Crystal	Symmetry	Case	Functional	Remark	Result
hexagonal InGaO3	P63/mmc	magnesium substituting for indium (Mg_In)	r²SCAN with HSE06 band edges	-	unpaired electrons (charge +2) 1; unpaired electrons (charge +1) 0.00; unpaired electrons (charge 0) 1; unpaired electrons (charge -1) 0.00
SrSnV2O8	C2/c	O vacancy, site 8f at 0.23 0.23 0.21	r²SCAN with HSE06 band edges	-	unpaired electrons (charge +2) 0.00; unpaired electrons (charge +1) 1; unpaired electrons (charge 0) 0.00; unpaired electrons (charge -1) 1
Ag2ZnSiTe4	I-4	antisite zinc on the silicon sublattice (Zn_Si)	r²SCAN+rVV10 with HSE06 band edges	-	unpaired electrons (charge 0) 0.00; unpaired electrons (charge -1) 1; unpaired electrons (charge -2) 0.00
silver zinc tin sulfide	I-4	zinc vacancy (V_Zn)	r²SCAN with HSE06 band edges	further charges may be stable	unpaired electrons (charge 0) 0.00; unpaired electrons (charge -1) 1; unpaired electrons (charge -2) 0.00
KTP-type potassium germanyl phosphate	-	potassium vacancy (V_K), site 4a at 0.11 0.19 0	r²SCAN with HSE06 band edges	further charges may be stable	unpaired electrons (charge 0) 1; unpaired electrons (charge -1) 0.00
Ca5MgTe6	C2/m	lithium substituting for calcium (Li_Ca), site 2a at 0 0 0	r²SCAN+rVV10 with HSE06 band edges	further charges may be stable	unpaired electrons (charge 0) 1; unpaired electrons (charge -1) 0.00
Cd3ZnTe4	I-42m	cadmium vacancy (V_Cd), site 2a at 0 0 0	r²SCAN+rVV10 with HSE06 band edges	-	unpaired electrons (charge +2) 0.00; unpaired electrons (charge 0) 0.00; unpaired electrons (charge -1) 1; unpaired electrons (charge -2) 0.00
Zn4P6N12S	I-43m	manganese substituting for zinc (Mn_Zn)	r²SCAN with HSE06 band edges	Its formation energy is below zero at every Fermi level, so either the crystal takes up this defect in bulk, or a competing phase that would limit it isn't listed	unpaired electrons (charge +2) 3; unpaired electrons (charge +1) 4; unpaired electrons (charge 0) 5; unpaired electrons (charge -1) 4
RuSe2	Pa-3	Ru vacancy	r²SCAN with HSE06 band edges	further charges may be stable	unpaired electrons (charge +4) 0.00; unpaired electrons (charge 0) 0.00; unpaired electrons (charge -1) 1; unpaired electrons (charge -2) 0.00
CuAu-type InGaAs2	-	indium vacancy (V_In)	r²SCAN+rVV10 with HSE06 band edges	-	unpaired electrons (charge -2) 1
Bi6HfO8(PO4)2	C2	bismuth self-interstitial (Bi_i)	r²SCAN with HSE06 band edges	-	unpaired electrons (charge +3) 0.00; unpaired electrons (charge +2) 1; unpaired electrons (charge +1) 0.00; unpaired electrons (charge -1) 0.00
CuP2Se	Pbca	chlorine substituting for selenium (Cl_Se)	r²SCAN+rVV10 with HSE06 band edges	further charges may be stable	unpaired electrons (charge 0) 1; unpaired electrons (charge -1) 0.00